{"formula": "SnTe₄", "sg": "I4₁/a", "xc": "r²SCAN+rVV10", "atomic volume [Å³ per atom]": 34.7}
{"formula": "Ta₂Ge₃Si (0001)", "sg": "P3₁12", "xc": "DFT (r2SCAN)", "surface formation energy [J/m^2]": 1.95}
{"formula": "Be2SiCN4", "sg": "I-4", "xc": "hybrid DFT (HSE06)", "magnetization M [Bohr magnetons per atom]": 0.00}
{"formula": "LuBiS₃", "sg": "Pnma", "xc": "r²SCAN+rVV10", "modulus of rigidity [GPa]": 30, "modulus of elasticity [GPa]": 79}
{"formula": "HoZnPO", "sg": "P4/nmm", "xc": "DFT (r2SCAN)", "ΔE_f [eV per atom]": -2.08}
{"formula": "InGa₃Te₄", "sg": "P3m1", "xc": "r²SCAN+rVV10", "volumetric mass density [g/cm³]": 5.43, "formation energy with respect to competing phases [meV atom⁻¹]": 17, "cohesive energy per atom [eV per atom]": 3.11}
{"formula": "Ba₃La₉O₁₅N", "sg": "Pm", "xc": "DFT (r2SCAN)", "atomic volume [Å³ per atom]": 17.7}
{"formula": "SrCO₃ (strontium carbonate)", "sg": "R3m", "xc": "r²SCAN+rVV10", "ΔE_f [eV per atom]": -2.48, "experiment": "SrCO3 (Pnma): formation enthalpy = -1220.1 kJ/mol, or -2.5291 eV/atom (298 K)"}
{"formula": "B₂CS (010)", "sg": "Pmc2₁", "xc": "DFT (r2SCAN)", "ionization energy [eV]": 5.22}
{"formula": "Cu(HSO₄)₂ (copper(II) bisulfate)", "sg": "P2₁/c", "xc": "r²SCAN+U+rVV10", "modulus of rigidity [GPa]": 20, "modulus of elasticity [GPa]": 49}
{"formula": "Pb₃O₄ (lead tetroxide)", "sg": "P4₂/mbc", "xc": "DFT (r2SCAN)", "average electron effective mass [m_e]": 0.41}
{"formula": "CsSc₁₆Hf₁₂B₆S₂₄", "sg": "P2/m", "xc": "r²SCAN+rVV10", "average surface energy γ_avg of the Wulff particle [J/m^2]": 0.63, "percentage area of the main crystallographic form in the equilibrium habit [%]": 71, "flatness of the minimum-surface-energy crystal shape": 4.33, "crystal elongation from the Wulff construction": 1.02, "sphericity of the Wulff shape": 0.63, "formation energy of a 5-nanometer particle [eV per atom]": -1.682}
{"formula": "Hf₂Zr₃Nb₃N₈", "sg": "Im3̄m", "xc": "DFT (r2SCAN)", "volumetric mass density [g/cm³]": 9.27, "formation energy with respect to competing phases [meV atom⁻¹]": 111, "cohesive energy per atom [eV per atom]": 7.08, "DOS at E_F [per eV per atom]": 0.33}
{"formula": "NiGe2", "sg": "P4/mbm", "case": "(201) surface, no spin", "xc": "DFT (r2SCAN)", "E_vac − E_F [eV]": 4.66}
{"formula": "BaLaCuTiO₆", "sg": "P4/mmm", "xc": "r²SCAN+U", "B_0 [GPa]": 163}
{"formula": "zincblende magnesium sulphide", "xc": "r²SCAN+rVV10", "ΔE_f [eV per atom]": -1.64, "experiment": "MgS (niningerite, Fm-3m): formation enthalpy = -348 kJ/mol (298.15 K)"}
{"formula": "NbFeSn", "sg": "F4̄3m", "xc": "r²SCAN, harmonic", "lowest Γ-point optical phonon frequency (r2SCAN, negative if imaginary) [cm^-1]": 196, "r2SCAN maximum zone-center phonon frequency without the nonanalytic correction [cm^-1]": 259, "lowest phonon frequency at cell-doubling wave vectors from r2SCAN (negative values denote imaginary modes) [cm^-1]": 91, "r2SCAN imaginary soft-mode frequency (most negative value, 0 if none) [cm^-1]": 0, "maximum phonon frequency (r2SCAN) [cm^-1]": 268, "centre of gravity of the r²SCAN vibrational density of states [cm^-1]": 179}
{"formula": "IrP3O9", "sg": "P-6c2", "xc": "r²SCAN+rVV10", "volumetric mass density [g/cm³]": 4.10, "formation energy with respect to competing phases [meV atom⁻¹]": 32, "cohesive energy per atom [eV per atom]": 5.31}
{"formula": "Cd₃TeS₂", "sg": "Fdd2", "xc": "hybrid DFT (HSE06)", "calculated direct band gap [eV]": 1.67, "calculated band gap in the presence of spin-orbit coupling [eV]": 1.56}
{"formula": "Ba₅W₄O₁₅", "sg": "P6₃/mmc", "xc": "r²SCAN+rVV10", "atomic volume [Å³ per atom]": 13.9}
{"formula": "RbZnHTe", "sg": "P2₁/m", "xc": "DFT (r2SCAN)", "B_0 [GPa]": 14}
{"formula": "CsSc₆Mg₆B₁₈", "sg": "P6̄2m", "xc": "r²SCAN+rVV10", "ΔE_f [eV per atom]": -0.54}
{"formula": "BaTi2Tc3", "sg": "P4/nmm", "case": "(001) surface", "xc": "DFT (r2SCAN)", "E_vac − E_F [eV]": 2.16}
{"formula": "zircon-type yttrium orthovanadate", "xc": "PBE0", "magnetization M [Bohr magnetons per atom]": 0.00}